First-principles data

A surface Hf atom (bonded to 3 O and 4 F, and to N of the adsorbate; 1.8 Å below the adsorbate-free surface's top heavy atom) beside intact adsorbed NMe3 on fluorinated m-HfO₂(1̄11) at a coverage of 18.3 F atoms nm⁻² (θ = 0.76 nm⁻²) was studied in r2SCAN ΔSCF on r2SCAN+rVV10 geometries (remark: its lab check passed, but had no case like this; the surface is metastable, as it has a lower form; a bond of the surface opens; less sure for a transition metal in a compound), where its Hf 4f7/2 binding energy shift relative to the substrate peak equals 1.07 eV, its initial-state term of ΔE_B(Hf 4f7/2) relative to the substrate line equals 0.96 eV and its Hf 4f7/2 final-state shift vs. the substrate line equals 0.11 eV.